With DFT-PBE, we obtain for Gd2ZnMnO6 in P21/c a calculated smallest direct gap of 1.82 eV.
Calculations on antimony oxysulfide in Pccn, No. 56 with DFT-HSE06 yield a calculated smallest direct gap of 2.55 eV.